{"formula": "amorphous InGaZnO4", "case": "O atom (of those within 4 Å) whose 1s level changes most at an O vacancy (charge +2)", "xc": "r2SCAN meta-GGA", "remark": "such values missed their lab check; a learned potential made the glass; some sites include a lasting rearrangement of the glass", "average of abs(C_Q) for oxygen-17 over the 11 sites where it is bound to 1 In, 1 Ga and 2 Zn [MHz]": 2.52}
{"formula": "a-InGaZnO (In:Ga:Zn = 3:1:2)", "case": "O atom (bonded to 2 In, 1 Ga and 1 Zn; 2.83 Å from the defect) at an O vacancy holding two H (charge 0; as two H on metals; the missing O was bonded to 4 In; nearest metals In at 2.1 Å, In at 2.2 Å, In at 2.5 Å, In at 2.5 Å and Ga at 3.6 Å)", "xc": "HSE06 on r2SCAN geometries", "remark": "such values missed their lab check; a learned potential made the glass", "NQCC C_Q for ¹⁷O [MHz]": -2.50}
{"formula": "I/Cu(111) at a coverage of 4.6 atoms/nm²", "case": "recoil ejection of CuI from the surface, kick along the outward normal to the group CuI as a whole with ligands that it shared with its neighbours, which has 9 Cu-Cu and 2 I-Cu bonds to the surface and whose Cu lies 2.22 Å below the highest atom, 0.66 nm² cell at 0 K, one trajectory after a recoil of 6.109 eV", "xc": "r2SCAN molecular dynamics", "attractive force drawing CuI back to the surface after 190.18 fs [eV/Å]": 0.57, "attractive force drawing CuI back to the surface after 226.05 fs [eV/Å]": 0.58, "attractive force drawing CuI back to the surface after 261.74 fs [eV/Å]": 0.56, "attractive force drawing CuI back to the surface after 309.57 fs [eV/Å]": 0.74, "attractive force drawing CuI back to the surface after 363.38 fs [eV/Å]": 0.84, "attractive force drawing CuI back to the surface after 429.15 fs [eV/Å]": 0.55}
{"formula": "Ga vacancy near the interface of a HfO2 layer on a GaAs(110) substrate", "case": "3.3 Å into the GaAs from interface 2, the lower (110) face of GaAs against HfO2, at a site bonded to 4 As", "xc": "HSE06 hybrid DFT", "remark": "one site in one model", "net spin magnetic moment in charge state 0 [Bohr magnetons]": 1, "shortest As···As separation across the vacancy, charge state 0 [angstrom]": 2.62, "maximum on-site spin moment from Hirshfeld partitioning, on As, charge state 0 [Bohr magnetons]": 0.45}
{"formula": "orthorhombic molybdenum mononitride (MoN)", "sg": "#62", "case": "Y diffusion by exchange with a vacancy, on Mo's site, paired with a vacancy of Mo, axes b < c < a", "xc": "r2SCAN meta-GGA", "remark": "this method missed its lab check; the perfect host can distort, which makes this less sure; a structure wasn't relaxed in its final electronic state", "activation energy for diffusion with a frozen-in vacancy concentration [eV]": 2.38}
{"formula": "vacant O site near the interface of SiO2 on both polar faces of Al0.25Ga0.75N", "case": "1.4 Å into the amorphous SiO2 from interface 1, the metal face, (0001), of Al0.25Ga0.75N against SiO2, at a site bonded to 1 Ga + 2 Si", "xc": "TASK", "remark": "one site in one model; includes a wider rearrangement of the stack; not converged with the cell's size; the same calculation in HSE06 missed its lab check", "effective U for charge state -1 [eV]": -0.63}
{"formula": "Hf(NH2)F3 adsorbed on Hf/N-terminated HfN(100)", "xc": "RPBE//rev-vdW-DF2", "remark": "the same calculation in rev-vdW-DF2 missed its lab check", "formation energy (reference phases: Hf(s), HF(g), NH3(g), H2(g)) [eV]": -7.38}
{"formula": "reaction Ru(chd)(CO)3* → Ru(CO)3* + chd* on Ru(0001) precovered with 7.5 CO per nm²", "case": "1.59 nm² cell, chd: 1,3-cyclohexadiene", "xc": "harmonic transition-state theory on optB88-vdW//rev-vdW-DF2", "remark": "the same calculation in rev-vdW-DF2 missed its lab check on clean surfaces' barriers; the barrier may be too high, as the path starts above the reactants' lowest state; the path may rise further; only an estimate, as no saddle converged; may be too fast, as any rise to the separated fragments isn't counted", "log10 of the forward rate constant in s⁻¹ at 200 °C": -12.8, "log10 of the forward rate constant in s⁻¹ at 300 °C": -8.2, "log10 of the forward rate constant in s⁻¹ at 400 °C": -4.9, "log10 of the reactive sticking probability at 300 °C, assuming no blocking by the layer": -3.2}
{"formula": "amorphous Ga-Zn-O with Ga:Zn = 1:1", "case": "O atom (bonded to 1 Ga and 2 Zn; 3.46 Å from the defect) at interstitial H (charge -1; as H on metal; nearest metals Ga at 1.5 Å, Zn at 2.8 Å, Zn at 2.9 Å, Ga at 3.1 Å and Ga at 3.2 Å)", "xc": "LAK on r2SCAN geometries", "remark": "such values missed their lab check; a learned potential made the glass; usually not the lowest form at this charge", "NQCC C_Q for ¹⁷O [MHz]": 5.18}
{"formula": "O vacancy near the interface between amorphous HfO2 and monolayer WSe2, HfO2 on top", "case": "6.3 Å into the amorphous HfO2 from interface 1, at a site bonded to 3 Hf, Fermi level at the VBM of monolayer WSe2, against O2 molecules", "xc": "r2SCAN+rVV10", "remark": "one site in one model; not checked against measurements", "formation energy for a defect charge of +1 [eV]": 4.92, "formation energy for a defect charge of 0 [eV]": 6.80}
{"formula": "V_O + F near the HfO2/GaN(0001) interface", "case": "0.8 Å into the amorphous HfO2 from interface 1, the Ga face, (0001), of GaN against HfO2", "xc": "HSE06 hybrid DFT", "remark": "one site in one model; includes a wider rearrangement of the stack; a lower structure may be missing; not checked against measurements", "passivation reaction energy relative to F2 molecules, with the Fermi level at GaN midgap (negative if exothermic) [eV]": -5.26, "ΔE_pass for HF → 1/2 H2 passivation (exothermic < 0), EF at midgap of GaN [eV]": -2.35}
{"formula": "the reaction AlH(Me-amd)* → Al(Me-amd)* + H* on Al/Cu-terminated η2-CuAl(001) (axes b < c < a)", "case": "Me-amd: N,N'-dimethylacetamidinate", "xc": "optB88-vdW//rev-vdW-DF2", "remark": "the same calculation in rev-vdW-DF2 missed its lab check; the barrier may be too low, as DFT didn't follow the whole path", "reaction barrier measured from the adsorbed reactant [eV]": 1.51}
{"formula": "reaction Rh(EtCp)(cod)* → Rh(cod)* + (EtCp)* on Rh(111) precovered with 5.7 NH per nm²", "case": "1.57 nm² cell, cod: 1,5-cyclooctadiene", "xc": "optB88-vdW//rev-vdW-DF2", "remark": "the same calculation in rev-vdW-DF2 missed its lab check on clean surfaces' barriers; any barrier to entering the layer is left out; the saddle is mainly another motion than the bond's breaking", "ETS − E(gas-phase reactant) [eV]": 0.08}
{"formula": "single Bi adatom on hydroxylated α-Al2O3(0001), with 15.3 bridging OH per nm²", "case": "unreacted with the surface", "xc": "r2SCAN+rVV10", "remark": "this method missed its lab check", "adsorption energy relative to the isolated gas-phase atom (positive = exothermic) [eV]": 0.29}
{"formula": "a-InGaZnO (In:Ga:Zn = 2:3:1)", "case": "Ga atom (bonded to 4 O; to 5 O without the defect; 2.40 Å from the defect) at an O vacancy (charge 0; the missing O was bonded to 1 In and 2 Ga; nearest metals In at 1.3 Å, Ga at 1.8 Å, Ga at 2.4 Å, In at 3.3 Å and Zn at 3.5 Å)", "xc": "LAK on r2SCAN geometries", "remark": "such values missed their lab check; a learned potential made the glass", "gallium-71 quadrupolar coupling C_Q [MHz]": 25.1}
{"formula": "2H-WSe2", "sg": "P63/mmc", "case": "Ta on W's site next to interstitial H, 2H polytype, at the measured lattice, charge 0, C2v symmetry, local vibrational mode: the 2nd highest of 3", "xc": "RPBE", "ω_harm [cm⁻¹]": 1354}
{"formula": "(100) germanium with a 2×1 dimer reconstruction and every dimer atom singly H-terminated", "case": "etch step (*Ge)2Ge(OH)2 + H2O(g) → (*Ge)Ge(OH)3 + *GeH (H2O breaking the Ge-Ge back bond; once the site has reacted with 1 H2O), 1.28 nm² cell", "xc": "transition-state theory on rev-vdW-DF2//r2SCAN+rVV10", "remark": "r2SCAN+rVV10 missed its lab check on barriers", "log10 of the elementary-step rate per free surface site in s⁻¹ from the gas at p = 1 Torr and T = 25 °C": -14.2, "log10 of the elementary-step rate per free surface site in s⁻¹ from the gas at p = 1 Torr and T = 250 °C": -6.9, "log10 of the elementary-step rate per free surface site in s⁻¹ from the gas at p = 1 Torr and T = 600 °C": -2.9, "log10 of the elementary-step rate constant in s⁻¹ from the adsorbed state at T = 25 °C": -10.7, "log10 of the elementary-step rate constant in s⁻¹ from the adsorbed state at T = 250 °C": -0.5, "log10 of the elementary-step rate constant in s⁻¹ from the adsorbed state at T = 600 °C": 5.0}
{"formula": "diamond cubic silicon", "case": "substitutional Pt adjacent to substitutional Bi, net spin 1 μB at charge 0 and 0 μB at charge -1, in a metastable form at charge -1", "xc": "DD-r2SCAN + one-dimensional multiphonon theory with HSE06 coupling", "remark": "the spin is unsure; from an extrapolated curve; other routes probably dominate; such values missed their lab check badly, and real capture can be far faster", "σn (direct multiphonon, 300 K, q = 0) [cm²]": 3.9e-17}
{"formula": "amorphous SiO2 surface model (OH coverage = 4.1 nm⁻²)", "case": "band of the N-C stretch of CH3 bonded to N (mixed with the N-C stretch of CH2 bonded to C and N; the higher in wavenumber of 2 such; one mode per cell) at the reacting site before the step O-H* + O-Hf(NEtMe)3* → (O)2Hf(NEtMe)2* + HNEtMe (earlier: Hf(NEtMe)4 binds at O-H and loses NEtMe as HNEtMe), 1.5 nm² cell", "xc": "r2SCAN+rVV10", "remark": "not checked against measurements; one small patch, and a learned potential made the glass", "out-of-plane IR intensity per cell [km/mol]": 0.0}
{"formula": "(0001) surface of AlN, three quarters of its topmost aluminum atoms capped by OH and the remainder by H2O, following adsorption of 8.0 HCl per square nanometer", "case": "1.00 nm² cell", "xc": "r2SCAN+rVV10", "remark": "a rebuilt layer, which a real surface needn't reach; the polar slab has an unscreened field; the starting surface has a lower form", "mean Bader charge before the modification, lifted surface O bonded to 1 H of the added atoms [e]": -1.42, "mean Bader charge of lifted surface O bonded to 1 H from the added atoms, after modification [e]": -1.28}
{"formula": "short-circuited Pt(111)/wurtzite Al0.67Sc0.33N(0001)/Pt(111) capacitor", "case": "8 cation planes thick, ordered alloy with zigzag chains of the rarer cation, fcc Pt strained to fit the film, abrupt single-domain model, polarized from bottom to top, with one N moved from the film's outermost layer into the electrode at the top interface, one per 55 Å², neutral cell, planes counted from the interface that the polarization points away from", "xc": "r2SCAN+rVV10", "remark": "not checked against measurements", "layer-resolved defect-induced band shift vs. EF (cation layer 1) [eV]": -0.11, "layer-resolved defect-induced band shift vs. EF (cation layer 2) [eV]": -0.22, "layer-resolved defect-induced band shift vs. EF (cation layer 3) [eV]": -0.35, "layer-resolved defect-induced band shift vs. EF (cation layer 4) [eV]": -0.49, "layer-resolved defect-induced band shift vs. EF (cation layer 5) [eV]": -0.65, "layer-resolved defect-induced band shift vs. EF (cation layer 6) [eV]": -0.77}
{"formula": "monoclinic hafnium oxide", "case": "Sc substitutional on Hf adjacent to a Nb substitutional on Hf, charge +1, spin 1/2, about C1 symmetry, nucleus: O with 3 Hf at 2.05 to 2.20 Å, 2.61 Å from the atom with the most spin", "xc": "PBEsol on HSE06 geometries", "¹⁷O isotropic hyperfine coupling constant [MHz]": -9.86, "¹⁷O anisotropic hfi parameter (A∥ − a)/2 [MHz]": -16.3, "e²qQ/h for ¹⁷O [MHz]": -1.89, "net spin within the atom's Voronoi cell [electrons]": 0.105}
{"formula": "gas-phase ion-pair formation e⁻ + WCl4(OiPr)2 → WCl4(OiPr)⁻ + OiPr⁺ (rearranged) + e⁻", "xc": "r2SCAN-D4//ωB97X-D3(BJ)", "remark": "not checked against measurements", "thermochemical reaction threshold ΔE(0 K) [eV]": 6.31}
{"formula": "cubic tungsten mononitride (WN)", "sg": "#221", "case": "C at a vacancy trap on the W sublattice, C next to 5 W, including the vacancy's formation, C taken from diamond, removed W referred to the pure element", "xc": "RPBE on rescaled r2SCAN geometries", "remark": "not checked against measurements", "heat of solution without zero-point correction [eV]": 2.94}